First-principles data

r2SCAN+rVV10 run on amorphous HfO2 with 6.7 OH per nm², reaction Hf(NMe2)4 → HfC8H24N4(H)* (in which the surface's O-H bond parts, with what it took from the surface in brackets; Hf(NMe2)4 = tetrakis(dimethylamido)hafnium) at a full inhibitor layer of FC6H4NH2 (bound by FC6H4NH2 + OH* → C6H5NF* + H2O; 3.3 per nm²), less one molecule per cell,, 1.19 nm² cell (remark: not checked against measurements; one patch of a glass that a learned potential made) finished: ΔE, separated reactants → adsorbed products = -1.51 eV